Task: estimate the rVV10 result for MnNi2S6 (C2/m, #12).
Answer: energy of formation -0.46 eV per atom

Q: What does hybrid DFT (HSE06) give for Zn2SSe (P1)?
A: The calculated widest gap near the Fermi level is 2.635 eV and the calculated gap between filled and empty levels is 2.635 eV.

Task: estimate the LDA+U result for BaSrZrMnO6 (F-43m) (remark: not the ground state).
Answer: largest spin moment on one atom 2.896 μB and energy of mixing from Sr2ZrMnO6 and Ba2ZrMnO6 in the Fm-3m structure 5.139 meV/atom

Task: estimate the DFT-PBEsol result for a neutral interstitial C atom in WCr2PtN (P4/mmm, #123) (40 atoms per supercell).
Answer: net spin moment of the cell 0.002 μB

Task: estimate the PET-OMAD-S (machine-learned potential) result for Ta2Nb3V2N7 (P3m1, #156).
Answer: shear modulus (Hill average) 207.2 GPa, Young's modulus (Hill average) 508.0 GPa, elastic constant C11 560.8 GPa, elastic constant C12 168.5 GPa, elastic constant C13 151.7 GPa and elastic constant C33 725.9 GPa

Q: What does DFT (LDA) give for Au4In2Sb(0001) (R-3m, #166) (13.2 Å thick layer)?
A: The work function is 4.44 eV.

Task: estimate the DFT (r2SCAN) result for Mg5Rh2Pt (Pbam, #55).
Answer: density of states within about 0.4 eV of the Fermi level 0.379 states/eV per atom

Task: estimate the DFT-PBEsol result for AgSnBi(100) (I4mm, #107) (5.0 Å thick layer).
Answer: work function 3.93 eV

Task: estimate the DFT-PBEsol result for AmO2 (Fm-3m, #225).
Answer: largest spin moment on one atom 4.740 μB

Task: estimate the PET-MAD-S 1.6 (machine-learned potential) result for a neutral Ge-on-Pd antisite in La2PdGe2 (C2/m) (30-atom cell, from the pure elements).
Answer: defect formation energy 0.82 eV

Q: What does DFT-PBEsol give for a S dopant on an O site (6-fold site) in BaPbTa2O6 (Cmmm, #65) (substitution level 1/18)?
A: The density of states within about 0.4 eV of the Fermi level is 0.308 states/eV per atom.

Q: What does DFT-PBEsol give for a (001) film of AuSn4 (thickness of about 10 Å, with substitution of the outermost Sn by Ag)?
A: The density of states within about 0.2 eV of the Fermi level is 0.470 states/eV per atom.

Task: estimate the DFT-PBEsol result for ordered Cd0.4Hg0.4Zn0.2Te (I-4m2, #119).
Answer: bulk modulus 43 GPa

Q: What does DFT (r2SCAN) give for an Au dopant on a Zn site (10-fold site) in ZrCu2Zn10 (P-1, #2) (substitution level 1/20)?
A: The density of states within about 0.4 eV of the Fermi level is 0.294 states/eV per atom.

Task: estimate the DFT (LDA) result for a P dopant on a Si site (site 3 of 5) in GeSi5 (Cc, #9) (substitution level 1/60) (remark: doubtful: the cells may differ in a second way, such as a distortion that only some of them made, so their differences needn't come from the stated change).
Answer: calculated widest gap near the Fermi level 0.381 eV

Q: What does DFT (r2SCAN) give for an Y dopant on a Sc site in MgCu2-type ScNi2 (substitution level 1/8)?
A: The lattice constant a is 6.890 Å, the mean distance from the doped site to its 16 nearest neighbours is 2.927 Å and the change in volume per atom is 1.572 %.

Task: estimate the r²SCAN+D4 result for a neutral In-site vacancy (site 7 of 7) in ordered In0.875Ga0.125Se (P3m1, #156) (48-atom supercell, referenced to the pure elements).
Answer: defect formation energy 2.85 eV

Q: What does rVV10 give for U2OsAl3 (P63/mmc)?
A: The volume is 18.6 Å³ per atom.

Task: estimate the DFT (r2SCAN) result for ScHfZnIn (P4mm, #99).
Answer: lattice constant a 3.160 Å and lattice constant c 7.949 Å

Measurements on bulk YGe (Cmcm) find a band gap of 0 eV (metallic, no gap).
Q: What does optB88-vdW give for CrB-type YGe(110) (Cmcm, #63) (15.8 Å thick layer)?
A: The calculated band gap is 0.00 eV.

Q: What does hybrid DFT (HSE06) give for Ca3Pd2As4(110) (C2/m, #12) (8.1 Å thick layer)?
A: The density of states within about 0.2 eV of the Fermi level is 0.285 states/eV per atom.

Task: estimate the B3PW91 result for a neutral Pu-site vacancy in C15 PuAl2 (24 atoms per supercell).
Answer: calculated gap between filled and empty levels 0.000 eV, net spin moment of the cell 6 μB and largest spin moment on one atom 5.438 μB

Q: What does DFT (r2SCAN) give for ScZr12Zn3 (P4/mmm, #123)?
A: The lattice constant a is 4.389 Å and the lattice constant c is 17.61 Å.

Task: estimate the MACE-MPA-0 (machine-learned potential) result for a neutral Al-on-P antisite (next to 4 Al) in ordered In0.4Al0.6P0.4As0.6 (Imm2, #44) (30-atom supercell, referenced to the pure elements).
Answer: defect formation energy 2.66 eV

Q: What does DFT (r2SCAN) give for a La dopant on a Sc site in ScRuNiZn (F-43m, #216) (substitution level 1/8)?
A: The substitution energy is 1.58 eV.

Task: estimate the DFT (LDA) result for an O dopant on a N site (site 6 of 7) in HfZr5TiN7 (Cm, #8) (substitution level 1/21).
Answer: density of states within about 0.4 eV of the Fermi level 0.345 states/eV per atom

Q: What does hybrid DFT (HSE06) give for Sc2ZnN(001) (Cmcm, #63) (13.3 Å thick layer) (remark: doubtful: it includes the strain energy of another functional's geometry)?
A: The surface energy is 1.43 J/m².

Task: estimate the BLYP result for Cs2CdPbO4 (P2/m) (remark: doubtful: it includes the strain energy of another functional's geometry).
Answer: energy of formation -1.04 eV per atom

Q: What does hybrid DFT (HSE06) give for a neutral La-site vacancy (next to 10 Ge, 4 Pd and 1 Rh) in La2RhPdGe4 (Pm, #6) (32 atoms per supercell)?
A: The density of states within about 0.4 eV of the Fermi level is 0.393 states/eV per atom.

Task: estimate the DFT-PBEsol result for the (110) surface of Mg3Pd2In (P4/mmm) (6.6 Å film).
Answer: work function 4.02 eV

Task: estimate the r²SCAN+D3(BJ) result for a P dopant on a S site (site 2 of 2) in Hf2TaS4Se2 (P-3m1, #164) (substitution level 1/16) (remark: doubtful).
Answer: substitution energy 2.61 eV

Task: estimate the r²SCAN+SOC result for ZrAu2(100) (I4/mmm, #139) (5.3 Å thick layer).
Answer: surface energy 1.89 J/m²